Calculations on Nb5MnAu4 in P4/mmm with PBEsol yield an elastic constant C33 of 269.0 GPa, an elastic constant C44 of 61.59 GPa, a Poisson's ratio νH in the Hill approximation of 0.382, a longitudinal sound velocity vl (polycrystalline) of 4.503 km s⁻¹, a polycrystalline transverse sound velocity of 1.968 km s⁻¹ and a θD from elastic constants of 260.3 K.

With PBEsol, we obtain for SiGeO₄ in I4̄, no. 82 an elastic constant C33 of 61.87 GPa, an elastic constant C44 of 20.86 GPa, a longitudinal sound velocity vl (polycrystalline) of 4.362 km s⁻¹, a polycrystalline transverse sound velocity of 2.736 km s⁻¹ and a θD from elastic constants of 360.8 K.

With r²SCAN, we obtain for CaNiGa₆ in P4/mmm, no. 123 an elastic constant C33 of 135.0 GPa, an elastic constant C44 of 33.10 GPa, a Poisson's ratio νH in the Hill approximation of 0.302, a longitudinal sound velocity vl (polycrystalline) of 4.577 km s⁻¹, a polycrystalline transverse sound velocity of 2.439 km s⁻¹ and a θD from elastic constants of 311.8 K.

With PBEsol, we obtain for WIr4Ag3 in I4/mmm an elastic constant C33 of 305.8 GPa, an elastic constant C44 of 107.4 GPa, a Poisson's ratio νH in the Hill approximation of 0.328, a longitudinal sound velocity vl (polycrystalline) of 4.583 km s⁻¹, a polycrystalline transverse sound velocity of 2.320 km s⁻¹ and a θD from elastic constants of 313.2 K.

With PBEsol, we obtain for Ba2HfO4 in I4/mmm an elastic constant C33 of 206.1 GPa, an elastic constant C44 of 45.03 GPa, a Poisson's ratio νH in the Hill approximation of 0.283, a longitudinal sound velocity vl (polycrystalline) of 5.211 km s⁻¹, a polycrystalline transverse sound velocity of 2.868 km s⁻¹ and a θD from elastic constants of 374.8 K.

Calculations on SrCd₂Sb₂ in P3̄m1, no. 164 with PBEsol yield an elastic constant C33 of 64.43 GPa, an elastic constant C44 of 11.65 GPa, a Poisson's ratio νH in the Hill approximation of 0.314, a longitudinal sound velocity vl (polycrystalline) of 3.284 km s⁻¹, a polycrystalline transverse sound velocity of 1.710 km s⁻¹ and a θD from elastic constants of 184.0 K.

With WC, we obtain for LaYCu₂O₄ in P3̄m1, no. 164 an elastic constant C33 of 237.6 GPa, an elastic constant C44 of 8.74 GPa, a Poisson's ratio νH in the Hill approximation of 0.395, a longitudinal sound velocity vl (polycrystalline) of 5.368 km s⁻¹, a polycrystalline transverse sound velocity of 2.233 km s⁻¹ and a θD from elastic constants of 295.0 K.

With PBEsol, we obtain for ScPt₆Cd in P4/mmm, no. 123 (lattice parameters set to ScPt₆Zn values) an elastic constant C33 of 371.5 GPa, an elastic constant C44 of 138.6 GPa, a Poisson's ratio νH in the Hill approximation of 0.330, a longitudinal sound velocity vl (polycrystalline) of 4.753 km s⁻¹, a polycrystalline transverse sound velocity of 2.393 km s⁻¹ and a θD from elastic constants of 324.1 K.

With rev-vdW-DF2, we obtain for LaHBrI in P3̄m1, no. 164 (lattice parameters set to YHBrI values) an elastic constant C33 of 57.09 GPa, an elastic constant C44 of 11.16 GPa and a Poisson's ratio νH in the Hill approximation of 0.295.

With r²SCAN+D3(BJ), we obtain for carbon diselenide (CSe₂) in P4₂/mnm, no. 136 an elastic constant C33 of 7.77 GPa, an elastic constant C44 of 3.61 GPa and a Poisson's ratio νH in the Hill approximation of 0.325.

With PBEsol, we obtain for Zr4C2SbS in P-6m2 an elastic constant C33 of 280.7 GPa, an elastic constant C44 of 125.7 GPa, a Poisson's ratio νH in the Hill approximation of 0.269, a longitudinal sound velocity vl (polycrystalline) of 6.350 km s⁻¹, a polycrystalline transverse sound velocity of 3.569 km s⁻¹ and a θD from elastic constants of 466.9 K.

With optB88-vdW, we obtain for Sr4CuAuSb2 in P4/mmm an elastic constant C33 of 81.07 GPa, an elastic constant C44 of 20.42 GPa, a Poisson's ratio νH in the Hill approximation of 0.240, a longitudinal sound velocity vl (polycrystalline) of 3.521 km s⁻¹, a polycrystalline transverse sound velocity of 2.058 km s⁻¹ and a θD from elastic constants of 217.7 K.

With rev-vdW-DF2, we obtain for tungsten tetrachloride oxide (WOCl₄) in I4, no. 79 (remark: doubtful: two programs disagree under rev-vdW-DF2) an elastic constant C33 of 89.76 GPa.

With HSE06, we obtain for Ir₄Mg₃Si in I4/mmm, no. 139 an elastic constant C33 of 306.4 GPa, an elastic constant C44 of 112.3 GPa, a Poisson's ratio νH in the Hill approximation of 0.258, a longitudinal sound velocity vl (polycrystalline) of 5.142 km s⁻¹, a polycrystalline transverse sound velocity of 2.936 km s⁻¹ and a θD from elastic constants of 404.2 K.

With PBEsol, we obtain for NbAu₄ in I4/m, no. 87 an elastic constant C33 of 217.1 GPa, an elastic constant C44 of 42.96 GPa, a Poisson's ratio νH in the Hill approximation of 0.421, a longitudinal sound velocity vl (polycrystalline) of 3.672 km s⁻¹, a polycrystalline transverse sound velocity of 1.359 km s⁻¹ and a θD from elastic constants of 178.8 K.

Calculations on Cd6SnSSe6 in R3m with PBEsol yield an elastic constant C33 of 106.6 GPa, an elastic constant C44 of 35.18 GPa, a Poisson's ratio νH in the Hill approximation of 0.309, a longitudinal sound velocity vl (polycrystalline) of 4.026 km s⁻¹, a polycrystalline transverse sound velocity of 2.118 km s⁻¹ and a θD from elastic constants of 250.2 K.